According to PET-OMat-S (machine-learned potential), Hg3Mn [P4/mmm, tetragonal] has an E_form of 0.29 eV/atom.
At the PBE level, ordered AlP0.125As0.875 [Pm, monoclinic] shows a theoretical density of 3.452 g cm⁻³, an average nearest-neighbor distance of 2.457 Å, a lattice parameter along the a axis of 6.984 Å, a b of 4.034 Å, a c lattice constant of 13.38 Å and a β angle of the conventional unit cell of 100.0 °.